Computed values

Task: estimate the r2SCAN+SOC result for SrZn₃ (112̄0) (R3̄m) (d_slab = 8.6 Å).
Answer: work function 3.47 eV

Task: estimate the WC result for WPd₄ (001) (I4/m) (d_slab = 5.7 Å).
Answer: work function 4.63 eV

Q: What does r2SCAN give for CdHg₂Zn₂Se₅ (100) (Imm2) (d_slab = 6.2 Å)?
A: The theoretical bandgap is 1.15 eV.

Task: estimate the r2SCAN+D4 result for a Ba-for-Rb substitution (site 1 of 2) in rubidium chloride (RbCl) (R3m) (1 in every 14 substituted) (remark: doubtful: the moment doesn't fit the electron count, so bands are partly filled on this k-mesh).
Answer: theoretical largest E_g near the Fermi energy 5.224 eV and theoretical E_gap (HOMO-LUMO) 0.000 eV
When undoped RbCl (Fm-3m) is measured, the band gap is 8.3 eV.

Q: What does MGGAC give for CsCo₂P₂ (100) (I4/mmm) (d_slab = 7.3 Å)?
A: The density of states within about 0.2 eV of the Fermi energy is 0.332 states/eV per atom, the spin polarization ratio near the Fermi energy is -16.31 % and the largest local magnetic moment (spin contribution) is 1.377 μB.

Q: What does PBEsol give for TaNb₂Mo₃ (Pmma)?
A: The average volume per atom is 16.3 A^3/atom.

Task: estimate the LDA result for Li₂SrCaMg₂Si₂N₆ (C2).
Answer: theoretical bandgap 2.99 eV

Q: What does HSE06 give for Zn4S2SeTe (P-4m2)?
A: The theoretical largest E_g near the Fermi energy is 1.992 eV and the theoretical E_gap (HOMO-LUMO) is 1.992 eV.

Task: estimate the PBEsol result for YNi6Ge6 (P6/mmm).
Answer: minimum optical phonon frequency ω_min at the Γ point (imaginary modes negative) 33.16 cm-1

Q: What does PBEsol give for L12 Ni₃Ge (311) (d_slab = 6.4 Å)?
A: The γ_surf is 2.36 J/m^2.

Q: What does HISS give for Sc₅Al₃N₈ (R3̄m)?
A: The theoretical largest E_g near the Fermi energy is 2.096 eV and the theoretical E_gap (HOMO-LUMO) is 2.096 eV.

Task: estimate the optB88-vdW result for LaZr₂Ir₂ (100) (I4/mmm) (d_slab = 9.0 Å).
Answer: density of states within about 0.2 eV of the Fermi energy 1.214 states/eV per atom

Q: What does r2SCAN+rVV10 give for a Zr-for-Ti substitution (15-fold site) in Ti₃PtO (I4/mcm) (4.17% Zr-doped)?
A: The density of states within about 0.4 eV of the Fermi energy is 0.892 states/eV per atom.

Task: estimate the r2SCAN result for a neutral Mg vacancy (next to 1 Ga, 10 Mg and 1 Sn) in Mg14GaSn (P-6m2) (32-atom cell, from the pure elements).
Answer: defect formation energy 0.74 eV

Q: What does HISS+SOC give for CsNaHgTe₂ (I4̄m2)?
A: The theoretical lowest direct band-gap energy E_dir is 1.127 eV.

Q: What does PBEsol give for CrRu₃ (0001) (P6₃/mmc) (d_slab = 6.3 Å)?
A: The magnetic moment is 0.19 μB per atom.

Q: What does r2SCAN give for AuAg₃ (Cmcm)?
A: The average volume per atom is 17.4 A^3/atom.

Task: estimate the HSEsol result for a Pt-for-Pd substitution (site 2 of 3) in La₂Pd₄Al₃Si (P4̄m2) (1 in every 16 substituted).
Answer: density of states within about 0.4 eV of the Fermi energy 0.504 states/eV per atom

Task: estimate the HSE06 result for a N-for-O substitution (3-fold site) in CaPt₂AuO₆ (C2/m) (1 in every 18 substituted) (remark: doubtful: it includes the strain energy of another functional's geometry).
Answer: substitution energy 1.82 eV

Q: What does mTASK give for Na4Cd4As3P (P-43m)?
A: The theoretical bandgap is 0.87 eV.

Task: estimate the vdW-DF3-opt1 result for an isolated sheet of HfPt₂S₆ (R3̄) (2 monolayers).
Answer: electron affinity (EA) 4.90 eV

Q: What does N12 give for PtCu₄Ni₂ (P1̄)?
A: The theoretical bandgap is 0.00 eV.

Q: What does HSE06 give for YTi₂Al₄ (100) (I4/mmm) (d_slab = 3.4 Å)?
A: The density of states within about 0.2 eV of the Fermi energy is 0.866 states/eV per atom.

Q: What does AM05 give for a neutral P-on-As antisite in In₂GaP₂As (Cm) (relative to the pure elements, supercell of 36 atoms) (remark: doubtful: it includes the strain energy of another functional's geometry)?
A: The defect formation energy is -0.03 eV.